| Compound | Symmetry | System | Functional | Remark | Trap level Et − Ev (2−/3−) [eV] |
|---|---|---|---|---|---|
| alpha-Al2O3 | R-3c, #167 | germanium–vacancy defect pair (GeAl–VO) | DFT (r2SCAN) | Ge_Al–v_O(-3) can rearrange into a lower defect; Ge_Al–v_O can rearrange into a lower defect | 6.32 |